{"compound": "ZrFeP", "space_group": "P-62m, hexagonal", "method": "r2SCAN meta-GGA", "shear modulus G [GPa]": 100, "modulus of elasticity [GPa]": 251}